HSE06 on r2SCAN geometries run on amorphous Ga-Zn oxide (Ga:Zn = 5:1), O atom (bonded to 2 Ga and 1 Zn; 3.50 Å from the defect) at an O vacancy (charge +2; the missing O was bonded to 3 Ga; nearest metals Ga at 2.3 Å, Ga at 2.3 Å, Ga at 2.6 Å, Ga at 2.8 Å and Ga at 3.5 Å) (remark: such values missed their lab check; a learned potential made the glass) finished: ¹⁷O C_Q = 6.00 MHz
r2SCAN-D4//ωB97X-D3(BJ) run on entrance-channel complex of the protolysis AlF3(g) + HN(CH3)2(g) → Al(N(CH3)2)F2(g) + HF(g), multiplicity: singlet (remark: not checked against measurements) finished: 298 K enthalpy referenced to the isolated reactants = -191.6 kJ mol⁻¹
HSE06 on r2SCAN geometries run on amorphous indium zinc oxide with an atomic In:Zn ratio of 1:2, H atom (neighbours Zn at 1.69 Å (which has 4 O), In at 2.06 Å (5 O); nearest O at 2.23 and 2.48 Å) with the most spin in its sphere at interstitial H (charge 0; as H on metal; nearest metals Zn at 1.7 Å, In at 2.1 Å, In at 2.5 Å, Zn at 2.9 Å and Zn at 3.0 Å) (remark: a learned potential made the glass; the structure isn't a minimum in HSE06; this form is never the stable one in HSE06) finished: integrated s spin density within the atom's PAW sphere = 0.198 electrons
transition-state theory on rev-vdW-DF2//r2SCAN+rVV10 run on clean Pt(111), reaction MoO2Cl2 → MoO2Cl* + Cl* at a full inhibitor layer of trimethoxy(propyl)silane (bound by Si(nPr)(OMe)3 → SiC6H15O3* + ½ H2; 1.8 per nm²), A = 1.67 nm², P = 10 Pa (remark: not checked against measurements; from a constrained structure, not a true saddle; the top may be a constrained point on the way into the layer; with estimated vibrations) finished: Arrhenius activation energy for reaction from the adsorbed state (400 °C) = 0.29 eV, common logarithm of the forward reaction rate coefficient (per second, from the adsorbed state) at 400 °C = 11.0, log10 of the backward rate constant (s⁻¹) at 400 °C = 7.7, log10 of the forward rate per site in s⁻¹ at 400 °C, ignoring the reverse reaction = 0.9
r2SCAN+rVV10 run on polar Pca2₁ phase of ZrO2 with 3.12 cat.% Sc and 3.12 cat.% Ta, no applied stress, one quasirandom Zr30ScTaO64 supercell, single-domain homogeneous reversal by way of the T phase (P4_2/nmc) finished: mean anion displacement between the two polarization states, relative to the cations = 0.574 Å, path-averaged effective charge of an anion = -1.97 e
PBEsol ΔSCF on HSE06 geometries run on a-Al2O3/a-InGa3Zn2O8 stack, Zn atom (bonded to 4 O at 1.91 to 2.12 Å; 4.7 Å into the amorphous InGa3Zn2O8 from the interface) in a stack (remark: atoms' shifts narrowly missed their lab check; one small model of the interface) finished: ΔBE(Zn 2p) vs. the amorphous InGa3Zn2O8 interior mean = -0.33 eV, initial-state shift ΔE_B of the Zn 2p level relative to its mean in the interior of the amorphous InGa3Zn2O8 = -0.37 eV, final-state term of ΔE_B(Zn 2p) relative to the mean line inside the a-InGa3Zn2O8 = 0.04 eV
DD-RSH-CAM run on 4H-SiC (P63mc), silicon-site zinc, site 2b, first coordination shell 4 × C, average site–C distance 1.89 Å (remark: a charge may not be stable) finished: emission FWHM at room temperature for electron capture in charge state -1 = 0.41 eV
ωB97M-V//ωB97X-D3(BJ) run on gas-phase dissociation NiCp⁻ → Ni⁻ + Cp (remark: not checked against measurements; a ground state's spin is unsure) finished: dissociation energy (T = 0 K) = 2.48 eV
PBEsol run on HfO2:Ga,Nb (12.5 and 12.5 cat%, respectively) in the monoclinic P21/c phase, zero pressure, one Hf24Ga4Nb4O64 SQS finished: average low-frequency dielectric constant at constant strain = 20.8, lowest eigenvalue of the clamped static dielectric tensor = 17.2, intermediate principal component of the static permittivity tensor (clamped) = 21.5, greatest principal value of the static relative permittivity tensor at zero strain change = 23.6
LDA run on CaZrO3 perovskite, (110)-oriented film under -2% biaxial strain, Pnma phase, pseudocubic axes with a ≤ b, single domain, constant strain, T = 0 K (remark: not checked against measurements) finished: average static dielectric constant = 30.2, static ε_r perpendicular to the film surface = 28.0, zero-frequency relative permittivity along a = 27.4, ε_b(0) = 27.4, ε_c(0) = 35.6
r2SCAN+rVV10 run on free-standing (111) slab of polar orthorhombic (Pca21) ZrO2 with 5 cation layers, c as polar axis, both surfaces N-substituted, each with 1 × 2 N replacing 1 × 3 O per 46 Å² (remark: not checked against measurements; it may have no barrier to the lower form; only metastable) finished: mean bond length of nitrogen with 3 cation neighbours on the positively polarised face = 2.12 Å, average Bader charge on N atoms bonded to 3 cations at the positively polarized surface = -1.64 e, mean bond length of nitrogen with 4 cation neighbours on the positively polarised face = 2.17 Å, average Bader charge on N atoms bonded to 4 cations at the positively polarized surface = -1.69 e, mean bond length of oxygen with 2 cation neighbours on the positively polarised face = 2.02 Å, average Bader charge on O atoms bonded to 2 cations at the positively polarized surface = -1.31 e
RPBE on rescaled r2SCAN geometries run on Al3Sc (Pm-3m), free-standing 0.61 nm thick (100) film, 3 atomic layers, both faces Al-terminated, with 6 N atoms/nm² adsorbed in an ordered layer on the top face, 300 K, current along [011] (remark: not checked against measurements) finished: G_ball/W = 2.75 G₀/nm, ballistic Landauer conductance per cross-sectional area G/A = 0.344 ×10¹⁵ S/m², specific ballistic conductance (G/A) divided by its bulk value = 0.612, ratio of electrical conductivity to that of the bulk for a common constant relaxation time = 0.360, ballistic conductance normalized to the clean-film value in the same crystallographic direction = 0.480